INT-2 in the H₂O₂-driven aqueous oxidation of the Ga-P bond of Ga(OH)₂(H₂O)-PH₂ representing GaP, 2 further explicit waters, etchant at 1 mol/L, multistep oxidation; at this point: with the bond whole and a new group other than water on the metal by ωB97M-V/SMD//B3LYP-D4 => Wiberg index of the scissile Ga–P bond to the leaving group 0.49, IAO partial charge of the central Ga 1.19 e, leaving P atom charge (IAO) 0.25 e